{"compound": "CdS/MgS heterojunction, coherently strained to (001)-oriented GaAs", "method": "HSE06 + spin-orbit coupling", "conduction band step from CdS to MgS [eV]": 1.489, "valence band step from MgS to CdS [eV]": 1.003, "calculated band gap Eg of CdS [eV]": 2.043, "calculated band gap Eg of MgS [eV]": 4.534}